According to DFT-PBEsol, rhombohedral S$_{2}$SeTe$_{2}$Zn$_{5}$ (R3m, #160) (uniaxially strained by +1% along [1$\bar{1}$00]) has a volume per atom of 23.3 A^3/atom.
According to hybrid DFT (HSE06), tetragonal InSe (I4/mcm, #140) has a ΔE$_{f}$ of -0.53 eV/atom. In the lab, InSe (rhombohedral, R3m) shows a formation enthalpy of -0.6115 eV/atom (298 K).
According to DFT (r2SCAN), trigonal Ac$_{2}$ClNO (P3m1, #156) has a lattice parameter a of 4.232 Å, a lattice parameter c of 7.554 Å, a ρ of 7.363 g/cm³, a nearest-neighbor distance averaged over all atoms of 2.618 Å and an average distance from Cl to its 18 nearest neighbors of 3.759 Å.
At the PBE0+SOC level, rhombohedral BiCd$_{2}$GaO$_{6}$ (R3, #146) (constrained to the Cd$_{2}$AlBiO$_{6}$ lattice) shows a calculated bandgap of 2.58 eV.